Simulation summary

When CH$_3$C(CH$_3$)N* → CH$_3$C(CH$_2$)N* + H* on Mo(321) is calculated with harmonic transition-state theory on optB88-vdW//rev-vdW-DF2 (remark: the same calculation in rev-vdW-DF2 missed its lab check on barriers), the log10 of the rate constant of the forward reaction in s⁻¹ at 200 °C is 10.8, the log10 of the rate constant of the forward reaction in s⁻¹ at 300 °C is 11.1, the log10 of the rate constant of the forward reaction in s⁻¹ at 400 °C is 11.3 and the 300 °C reverse rate constant per site at unit coverages, log10(k/s⁻¹) is 4.3.

When the reaction Ru(acac)2(CO)2* + H* → Ru(acac)(CO)2* + Hacac* on Ru(0001) precovered with 5.0 H per nm² (1.59 nm² cell, Hacac: acetylacetone (enol), acac: acetylacetonate) is calculated with harmonic transition-state theory on rev-vdW-DF2 (remark: this method missed its lab check on clean surfaces' barriers; the search may have missed a lower arrangement of the layer; only an estimate, as no saddle converged; may be too fast, as any rise to the separated fragments isn't counted), the base-10 logarithm of the per-site forward rate constant in s⁻¹ at 200 °C and unit coverages is 0.1, the base-10 logarithm of the per-site forward rate constant in s⁻¹ at 300 °C and unit coverages is 2.6 and the base-10 logarithm of the per-site forward rate constant in s⁻¹ at 400 °C and unit coverages is 4.3.

When NHN* → NH* + N* on Rh(111) is calculated with harmonic transition-state theory on optB88-vdW//rev-vdW-DF2 (remark: the same calculation in rev-vdW-DF2 missed its lab check on barriers), the log10 of the rate constant of the forward reaction in s⁻¹ at 200 °C is 2.3, the log10 of the rate constant of the forward reaction in s⁻¹ at 300 °C is 4.1, the log10 of the rate constant of the forward reaction in s⁻¹ at 400 °C is 5.5 and the 300 °C reverse rate constant per site at unit coverages, log10(k/s⁻¹) is -7.8.